zinc-blende InP (F-43m), interstitial C, charge +2
functional: PBEsol
remark: from a small supercell, whose images affect the defect strongly
nearest-neighbor C–P distance: 1.61 Å
C–P stretching force constant for the nearest P atom: 39.8 eV/Å²
nearest-neighbor C–In distance: 2.26 Å
C–In stretching force constant for the nearest In atom: 6.9 eV/Å²
d(C–In) for the 2nd–4th nearest In atoms: 3.08 Å
C–In stretching force constant for the 2nd to 4th nearest In atoms: -0.2 eV/Å²